First-principles data

r²SCAN on HSE06 geometries predicts that N on O's site next to Zn on Al's site in α-Al2O3 (R-3c) (charge -1, spin 1/2, about C1 symmetry, nucleus: O with 3 Al at 1.81 to 1.91 Å and 1 Zn at 2.19 Å, 2.67 Å from the atom with the most spin) has a quadrupole coupling eQVzz/h of ¹⁷O of 2.39 MHz and a net spin on the atom (in its Voronoi cell) of 0.024 electrons.

DFT-HSE06 predicts that the complex formed by silicon at the hafnium position and aluminum at the hafnium position (Si_Hf–Al_Hf) in orthorhombic HfO2 (hafnium dioxide) (Pca21) (charge 0, spin 1/2, about C1 symmetry, nucleus: O with 1 Si at 1.67 Å and 2 Hf at 2.22 to 2.33 Å, 2.67 Å from the atom with the most spin) (remark: a lower, rearranged state exists; the electron may be partly the host's own; the sign means little, as η is near 1) has a quadrupole coupling eQVzz/h of ¹⁷O of 4.48 MHz and a field-gradient asymmetry η of 0.92.

r²SCAN on HSE06 geometries gives Ge on Zr's site next to Si on Zr's site in monoclinic ZrO2 (P21/c) (charge +1, spin 1/2, about C1 symmetry, nucleus: O with 3 Zr at 2.12 to 2.25 Å and 1 O at 2.14 Å, with the most spin) a quadrupole coupling eQVzz/h of ¹⁷O of -7.91 MHz and a net spin on the atom (in its Voronoi cell) of 0.545 electrons.

DD-PBE0 on HSE06 geometries gives F on O's site next to a vacancy of O in HfSiO4 (I41/amd) (charge 0, spin 1/2, about Cs symmetry, nucleus: O with 1 Si at 1.63 Å and 2 Hf at 2.12 to 2.25 Å, 3.03 Å from the atom with the most spin, mean of 2 alike) (remark: this charge is never the stable one; the sign means little, as η is near 1) a quadrupole coupling eQVzz/h of ¹⁷O of -2.90 MHz.

r²SCAN on HSE06 geometries predicts that the complex formed by the oxygen self-interstitial and yttrium at the lanthanum position (O_i–Y_La) in hexagonal lanthanum(III) oxide (charge -1, spin 1/2, about Cs symmetry, nucleus: O with 1 O at 2.09 Å and 5 La at 2.35 to 3.22 Å, 2.09 Å from the atom with the most spin) (remark: this charge is never the stable one) has a quadrupole coupling eQVzz/h of ¹⁷O of -6.37 MHz and a net spin on the atom (in its Voronoi cell) of 0.414 electrons.

PBEsol on HSE06 geometries predicts that the complex formed by hydrogen in an interstitial position and yttrium at the zirconium position (H_i–Y_Zr) in ordered Hf0.5Zr0.5O2 (Pc) (polar orthorhombic phase, Hf and Zr in alternate (001) planes, charge -1, spin 1/2, about C1 symmetry, nucleus: O with 2 Hf at 2.13 to 2.28 Å and 2 Zr at 2.14 to 2.21 Å, 2.21 Å from the atom with the most spin) (remark: this charge is never the stable one; the sign means little, as η is near 1) has a quadrupole coupling eQVzz/h of ¹⁷O of 1.11 MHz.